Calculated properties

| Crystal | Space group | Method | Result | observed |
|---|---|---|---|---|
| Co3ZnH | #160 | PBEsol | density 8.84 g/cm³; states at Fermi level 0.64 per eV per atom | - |
| Ag3SI | #221 | r2SCAN+rVV10 | energy of formation -0.10 eV/atom | - |
| Rb2NaBiCl6 | Fm-3m | r2SCAN+rVV10 | net moment 0.00 μB/atom | - |
| DyRh3B2 | P6/mmm | PBE | density 10.30 g/cm³; energy above competing phases -5 meV/atom; states at Fermi level 0.37 per eV per atom | - |
| AgFeCrF7 | #9 | r2SCAN+rVV10 | volume 12.4 Å³/atom | - |
| ZnCoW2O8 | P2 | r2SCAN+U | energy of formation -2.02 eV/atom | - |
| SnAs2S | #31 | HSE06 | theoretical least direct gap 1.00 eV | - |
| Li2TaSbO6 | #148 | r2SCANh | volume 10.4 Å³/atom | - |
| OsS2 | Pnnm | PBE | theoretical band gap 0.06 eV | OsS2 (pyrite, Pa-3): optical gap = 2.0 eV (polycrystal) |
| double perovskite Ca2CoTeO6 | - | r2SCAN+U | volume 11.8 Å³/atom | - |
| Sr3I4 | #194 | r2SCAN+rVV10 | volume 44.0 Å³/atom | - |
| Pt2TeCl6 | #2 | r2SCAN+D4 | energy of formation -0.60 eV/atom | - |
| YB4 | #127 | PBEsol | mean linear thermal expansion at 300 K in the full quasi-harmonic approximation by PBEsol 5.7 10⁻⁶/K; share of the positive part of the expansion at 300 K that modes with a negative Grüneisen parameter cancel, by PBEsol 0.0 % | linear thermal expansion coefficient = 7.68 10⁻⁶/K (ceramic, 293 to 1273 K, quasi-isotropic mean, pressed and sintered) |
| Mn2FePt4Ga | #139 | r2SCAN | density 14.54 g/cm³; energy above competing phases -1 meV/atom; cohesive energy 5.23 eV/atom; states at Fermi level 0.17 per eV per atom | - |
| KAu4Ga4 | #97 | r2SCAN | density 9.58 g/cm³; energy above competing phases -25 meV/atom; cohesive energy 3.22 eV/atom; states at Fermi level 0.16 per eV per atom | - |
| Mg(OH)2·H2O | Cc | r2SCAN+D3 | theoretical least direct gap 5.72 eV | - |